Calculated properties

PBE+U run on CdZnS2 in P3m1, +3% biaxial strain in the (0001) plane finished: hole effective mass (harmonic mean over directions) = 0.433 mₑ
GGA-PBE run on monoclinic Ba₂YCu₅S₆ (barium yttrium copper sulfide) in #12 finished: hole effective mass (harmonic mean over directions) = 0.746 mₑ
LDA run on monoclinic WSSe in #8, under biaxial strain of +1.6% in the (100) plane, other dimensions fixed finished: hole effective mass (harmonic mean over directions) = 0.678 mₑ
GGA-PBEsol run on Ti2Pt2GeSi in R3m, +2% biaxial strain in the (11-20) plane finished: hole effective mass (harmonic mean over directions) = 0.661 mₑ, E_strain = 11.75 meV/atom, avg. in-plane stress (+ = tension) = 5.377 GPa